{"formula": "TlO(OH)", "sg": "Pmn21", "xc": "r2SCAN meta-GGA", "shear modulus [GPa]": 35, "Young's modulus [GPa]": 95}
{"formula": "B82-AlZr₂", "xc": "DFT (PBEsol)", "shear modulus [GPa]": 57, "Young's modulus [GPa]": 146}
{"formula": "rhombohedral N₅Sc₈", "sg": "R3̄m", "xc": "r2SCAN meta-GGA", "shear modulus [GPa]": 70, "Young's modulus [GPa]": 177}
{"formula": "orthorhombic Ni₅PbSc₁₂", "sg": "Immm", "xc": "r2SCAN meta-GGA", "shear modulus [GPa]": 33, "Young's modulus [GPa]": 88}
{"formula": "melilite-type BeCa₂O₇Si₂", "xc": "r2SCAN meta-GGA", "shear modulus [GPa]": 67, "Young's modulus [GPa]": 168}
{"formula": "hexagonal BaPtZn", "sg": "P6₃/mmc", "xc": "r2SCAN meta-GGA", "shear modulus [GPa]": 22, "Young's modulus [GPa]": 58}
{"formula": "Ca3MgTe4", "sg": "Cmmm", "xc": "r²SCAN+rVV10", "shear modulus [GPa]": 28, "Young's modulus [GPa]": 69}
{"formula": "triclinic C₃Cu₂S₃", "sg": "P1̄", "xc": "r2SCAN meta-GGA", "shear modulus [GPa]": 25, "Young's modulus [GPa]": 65}
{"formula": "cubic BaMoO₃", "xc": "r²SCAN+rVV10", "shear modulus [GPa]": 99, "Young's modulus [GPa]": 253, "experimental value": "shear modulus = 94 GPa (cubic perovskite)"}
{"formula": "tetragonal CLi₂Rh₂", "sg": "P4/mmm", "xc": "r²SCAN+rVV10", "shear modulus [GPa]": 62, "Young's modulus [GPa]": 159}
{"formula": "cubic Eu₂HgTl", "sg": "Fm3̄m", "xc": "r²SCAN+rVV10", "shear modulus [GPa]": 21, "Young's modulus [GPa]": 55}
{"formula": "TaPdPt2", "sg": "Pmmn", "xc": "r²SCAN+rVV10", "shear modulus [GPa]": 101, "Young's modulus [GPa]": 271}
{"formula": "trigonal AlLa₂Pt₆", "sg": "P3̄m1", "xc": "r2SCAN meta-GGA", "shear modulus [GPa]": 47, "Young's modulus [GPa]": 128}
{"formula": "TcPt8", "sg": "I4/mmm", "xc": "r2SCAN meta-GGA", "shear modulus [GPa]": 79, "Young's modulus [GPa]": 217}
{"formula": "tetragonal ordered Mg₀.₅Hg₀.₅SiP₂", "sg": "I4̄", "xc": "r²SCAN+rVV10", "shear modulus [GPa]": 41, "Young's modulus [GPa]": 105}
{"formula": "Te6O11Cl2", "sg": "Cmcm", "xc": "r²SCAN+rVV10", "shear modulus [GPa]": 28, "Young's modulus [GPa]": 70}
{"formula": "monoclinic CuHgInTe₃", "sg": "Cm", "xc": "r²SCAN+rVV10", "shear modulus [GPa]": 18, "Young's modulus [GPa]": 48}
{"formula": "hexagonal B₆Rh₉Y₂", "sg": "P6/mmm", "xc": "r2SCAN meta-GGA", "shear modulus [GPa]": 109, "Young's modulus [GPa]": 281}
{"formula": "cubic LiMgPd₂", "sg": "Fm3̄m", "xc": "r2SCAN meta-GGA", "shear modulus [GPa]": 43, "Young's modulus [GPa]": 113}
{"formula": "trigonal Cd₂HgTe₃", "sg": "P3m1", "xc": "r2SCAN meta-GGA", "shear modulus [GPa]": 14, "Young's modulus [GPa]": 38}
{"formula": "monoclinic Ni₄Pt₅", "sg": "C2/m", "xc": "r²SCAN+rVV10", "shear modulus [GPa]": 86, "Young's modulus [GPa]": 231}
{"formula": "monoclinic Ba₂F₄O₃W", "sg": "Cc", "xc": "r2SCAN meta-GGA", "shear modulus [GPa]": 30, "Young's modulus [GPa]": 78}
{"formula": "triclinic BaO₁₃Ti₆", "sg": "P1̄", "xc": "r2SCAN meta-GGA", "shear modulus [GPa]": 57, "Young's modulus [GPa]": 149}
{"formula": "ScHfGaGe3", "sg": "Amm2", "xc": "DFT (PBEsol)", "shear modulus [GPa]": 73, "Young's modulus [GPa]": 177}
{"formula": "orthorhombic Nb₃Ti₅", "sg": "Pmm2", "xc": "r2SCAN meta-GGA", "shear modulus [GPa]": 29, "Young's modulus [GPa]": 81}
{"formula": "hexagonal ScZr₇", "sg": "P6̄m2", "xc": "r2SCAN meta-GGA", "shear modulus [GPa]": 46, "Young's modulus [GPa]": 117}
{"formula": "tetragonal Hf₄N₄Sc", "sg": "I4/m", "xc": "DFT (PBEsol)", "shear modulus [GPa]": 141, "Young's modulus [GPa]": 350}
{"formula": "tetragonal Ba₃Nb₂O₇", "sg": "I4/mmm", "xc": "r2SCAN meta-GGA", "shear modulus [GPa]": 70, "Young's modulus [GPa]": 179}
{"formula": "trigonal CsFeO₈S₂", "sg": "P3̄", "xc": "r²SCAN+U", "shear modulus [GPa]": 23, "Young's modulus [GPa]": 54}
{"formula": "monoclinic BiIn₃Se", "sg": "P2₁/m", "xc": "r²SCAN+rVV10", "shear modulus [GPa]": 16, "Young's modulus [GPa]": 40}
{"formula": "tetragonal AsLiPd₆", "sg": "P4/mmm", "xc": "r2SCAN meta-GGA", "shear modulus [GPa]": 32, "Young's modulus [GPa]": 89}
{"formula": "monoclinic LaO₆RuSrZn", "sg": "P2₁", "xc": "r2SCAN meta-GGA", "shear modulus [GPa]": 62, "Young's modulus [GPa]": 165}